{"formula": "gas-phase silylation Rh(acac)(cod) + SiH4 → Rh(SiH3)(cod) + Hacac", "case": "Hacac: acetylacetone (enol), acac: acetylacetonate, cod: 1,5-cyclooctadiene", "xc": "r²SCAN-D4//ωB97X-D3(BJ)", "remark": "not checked against measurements", "transition-state enthalpy at 298 K (relative to the separated reactants, singlet path, step 1 of 2) [kJ/mol]": 19.7}
{"formula": "gas-phase dissociative ionization e⁻ + GeMe3(vinyl) → GeMe2(vinyl) + CH3⁺ + 2 e⁻", "xc": "PBE0-D3(BJ)//ωB97X-D3(BJ)", "remark": "not checked against measurements", "thermochemical threshold energy at 0 K [eV]": 13.26}